Calculated properties

When cubic Cu3Ge (space group Pm-3m, no. 221) is calculated with GGA-PBEsol, the volume is 12.2 Å³/atom.
When Ru2PdNiSiGe3 (space group Cm) is calculated with HSE, the volume is 14.3 Å³/atom.